Calculated properties

r²SCAN run on HfIrPdAl (F-43m) finished: DOS(E_F) = 0.50 per eV per atom
r²SCAN+rVV10 shifted to the HSE06 gap run on C17H12MnNO4 (P-1) finished: refractive index extrapolated to infinite wavelength = 1.87, electronic part of the relative permittivity (ε_el) = 3.50, real refractive index (589 nm) = 1.95, long-wavelength birefringence = 0.335, Δn(589 nm) = 0.402, V-number = 14
r²SCAN+U run on BiCrHfO6 (P42nm) finished: magnitude of the Cr spin magnetic moment with spin-orbit coupling = 2.41 μ_B
r²SCAN+U run on PbNi(SeO3)2 (Cmc21) finished: K/G = 2.46, P-wave velocity V_P = 4.19 km s⁻¹, transverse acoustic velocity = 2.15 km s⁻¹, Debye velocity = 2.41 km s⁻¹, T_D = 294 K, κ_ph,min = 0.79 W/(m K)